Calculated properties

| Compound | Space group | Case | Theory | Energy in LDA above the lower structure in its try's report [meV per atom] |
|---|---|---|---|---|
| rock-salt zirconium nitride | Fm-3m, #225 | compare: structure | LDA against the same structure relaxed again | 2 |